| compound | system | functional | remark | ΔE_des of the etch product [eV] |
|---|---|---|---|---|
| β-ZrF4(100) with one added ZrF4 unit | reaction Zr(OH)* + 3 F* → ZrF3(OH)(g) at the added Zr atom (originally bonded to 6 F), 1.54 nm² cell | rev-vdW-DF2//r2SCAN+rVV10 | not checked against measurements | 1.49 |
| ScF3(100) at its fivefold site | reaction Sc(tfac)* + 2 F* → Sc vacancy + ScF2(tfac)(g) (tfac = trifluoroacetylacetonate) at a top Sc atom (originally bonded to 5 F), 1.62 nm² cell | HSE06-D3(BJ)//r2SCAN+rVV10 | not checked against measurements; includes a rearrangement of the surface; the vacancy's form may be peculiar to r2SCAN+rVV10 | 5.98 |
| CrF3(01-12) at its fivefold site | reaction Cr(acac)3* → Cr vacancy + Cr(acac)3(g) at a top Cr atom (originally bonded to 5 F), 1.27 nm² cell | HSE06-D3(BJ)//r2SCAN+rVV10 | not checked against measurements; a state may be metastable; crowded by its periodic images; includes a rearrangement of the surface | 3.31 |
| MnCl2(10-14) facet | reaction Mn(Me2amd)* + Cl* → Mn vacancy + MnCl(Me2amd)(g) (Me2amd = N,N'-dimethylacetamidinate) at a top Mn atom (originally bonded to 5 Cl), periodic surface cell, 1.58 nm² in area | RPBE//r2SCAN+rVV10 | not checked against measurements | 0.62 |
| fluorinated rutile SnO2(110) (9.3 F/nm²) | reaction Sn(HCOO)3* + F* → Sn vacancy + SnF(HCOO)3(g) at a top Sn atom (originally bonded to 5 O and 1 F), periodic surface cell, 1.29 nm² in area | ωB97M-V//r2SCAN+rVV10 | not checked against measurements; a state may be metastable; sensitive to the slab's thickness | 4.42 |
| fluorinated bixbyite In2O3(111) with 3.4 F/nm² | reaction In(PEt3)* + 3 F* → In vacancy + InF3(PEt3)(g) at a top In atom (originally bonded to 3 O and 3 F), periodic surface cell, 1.78 nm² in area | r2SCAN+rVV10 | not checked against measurements; a state may be metastable | 6.05 |
| fluorinated m-ZrO2(-111) with 18.0 F/nm² | reaction Zr(acnac)2* + 2 F* → Zr vacancy + ZrF2(acnac)2(g) (acnac = 4-iminopent-2-en-2-olate) at a top Zr atom (originally bonded to 6 F; already out on the surface, 6.4 Å from its lattice site), 1.33 nm² supercell with the surface rebuilt | HSE06-D3(BJ)//r2SCAN+rVV10 | not checked against measurements; includes a rearrangement of the surface; the surface has many rebuilt forms, and lower ones may exist; the surface is metastable, as it has a lower form | 4.05 |
| fluorinated α-Al2O3(0001) with 10.2 F/nm² | reaction Al(SCH3)2* + F* → Al vacancy + AlF(SCH3)2(g) at a top Al atom (originally bonded to 3 F and 3 O), 1.37 nm² supercell with the surface rebuilt | ωB97M-V//r2SCAN+rVV10 | not checked against measurements; the surface has many rebuilt forms, and lower ones may exist | 5.61 |
| LaCl3(10-10) facet | reaction La(SCH3)3* → La vacancy + La(SCH3)3(g) at a top La atom (originally bonded to 8 Cl), periodic surface cell, 1.96 nm² in area | RPBE//r2SCAN+rVV10 | not checked against measurements | 2.92 |
| LiF(100) facet | reaction Li(NH2)* → Li vacancy + Li(NH2)(g) at a top Li atom (originally bonded to 5 F), periodic surface cell, 1.18 nm² in area | HSE06-D3(BJ)//r2SCAN+rVV10 | not checked against measurements | 3.67 |
| fluorinated bixbyite Y2O3(111), with 3.1 F per nm² | reaction Y(HCOO)3* → Y vacancy + Y(HCOO)3(g) at a top Y atom (originally bonded to 3 O and 3 F), 1.94 nm² cell | r2SCAN+rVV10 | not checked against measurements; a state may be metastable | 7.64 |
| anatase TiO2(101) fluorinated to 10.3 F per nm² | reaction Ti(HCOO)3* + F* → Ti vacancy + TiF(HCOO)3(g) at a top Ti atom (originally bonded to 4 O and 2 F), periodic surface cell, 1.16 nm² in area | ωB97M-V//r2SCAN+rVV10 | not checked against measurements | 3.47 |